First-principles data

At the PBEsol on HSE06 geometries level, a pair made of the vacancy and a substitutional magnesium dopant (V_{C}–Mg_{C}) in cubic diamond (C) (q = -1, S = 3/2, ~C_2h) (remark: the ground state is unsure; not a gapped ground state in this method) shows a net spin on all the C atoms of 2.87 electrons and a net spin on all the Mg atoms of 0.13 electrons.
According to r2SCAN on HSE06 geometries, a substitutional copper impurity at the silicon site (Cu_{Si}) in 3C-CSi in No. 216 (3C phase, defect charge -1, total spin 1, near-C3v symmetry) has a net spin on all the C atoms of 1.32 electrons, a net spin on all the Cu atoms of 0.57 electrons and a net spin on all the Si atoms of 0.11 electrons.
According to DD-PBE0 on HSE06 geometries, a substitutional carbon impurity at the oxygen site (C_{O}) in β-Ga₂O₃ (q = -1, S = 1/2, 3-fold coordinated O site with a mean Ga–O distance of 1.87 Å, approximate Cs symmetry) has a net spin on all the C atoms of 0.81 electrons, a net spin on all the Ga atoms of 0.04 electrons and a net spin on all the O atoms of 0.15 electrons.
According to r2SCAN on HSE06 geometries, a pair made of a substitutional carbon impurity at the oxygen site and a substitutional carbon impurity at the oxygen site (C_{O}–C_{O}) in ferroelectric orthorhombic HfO₂ (-1 charge state, spin-1/2, at O sites with 4 and 4 Hf neighbors at average distances of 2.18 and 2.18 Å respectively, near-C1 symmetry) (remark: the electron may be partly the host's own) has a net spin on all the C atoms of 0.61 electrons, a net spin on all the Hf atoms of 0.26 electrons and a net spin on all the O atoms of 0.14 electrons.
According to PBEsol on HSE06 geometries, C on N's site next to Si on N's site in β-Si3N4 in P63/m (charge +1, spin 1/2, on the N site with 3 Si at a mean 1.73 Å and the N site with 3 Si at a mean 1.73 Å, about C1 symmetry) (remark: this charge is never the stable one) has a net spin on all the C atoms of 0.00 electrons, a net spin on all the N atoms of 0.43 electrons and a net spin on all the Si atoms of 0.56 electrons.
According to DD-PBE0 on HSE06 geometries, C on O's site next to Cl on O's site in monoclinic ZrO2 in P21/c (charge 0, spin 1/2, on the O site with 4 Zr at a mean 2.21 Å and the O site with 3 Zr at a mean 2.09 Å, about C1 symmetry) (remark: this charge is never the stable one) has a net spin on all the C atoms of 0.65 electrons, a net spin on all the Cl atoms of 0.10 electrons, a net spin on all the O atoms of 0.10 electrons and a net spin on all the Zr atoms of 0.16 electrons.
According to HSE06, a pair made of a substitutional yttrium impurity at the zirconium site and a substitutional carbon impurity at the oxygen site (Y_{Zr}–C_{O}) in ordered Hf₀.₅Zr₀.₅O₂ in No. 7 (spin-1/2 center of approximate C1 symmetry in the 0 charge state, on the O site bonded to 2 Hf and 1 Zr (mean bond length 2.11 Å), polar o-phase, Hf and Zr ordered on alternate (001) planes) (remark: this charge is never the stable one) has a net spin on all the C atoms of 0.64 electrons, a net spin on all the Hf atoms of 0.06 electrons, a net spin on all the O atoms of 0.23 electrons, a net spin on all the Y atoms of 0.05 electrons and a net spin on all the Zr atoms of 0.02 electrons.